First-principles data

Calculations on LiAgF2 (P4/mmm, #123) with HSE06@PBE yield a calculated energy band gap of 2.07 eV.
With DFT (r2SCAN), we obtain for BaCdBiF (P4/nmm, #129) an orientationally averaged effective hole mass (harmonic average) of 0.281 m0.